Simulation summary

crystal & theory & remark & areal resistance [fΩ m²] & mean electron reflectivity seen from the (111) grain [%] & mean electron reflectivity seen from the ($\bar{1}$$\bar{1}$5) grain [%] & area-normalized Landauer conductance [×10¹⁵ S/m²] \\
\hline
Σ9 (111)/(-1-15)[1-10] asymmetric tilt grain boundary in CsCl-type RuAl & PBEsol + Landauer transport & the same calculation in r2SCAN missed its lab check on pure metals' clean boundaries & 1.30 & 64.7 & 62.5 & 0.4890 \\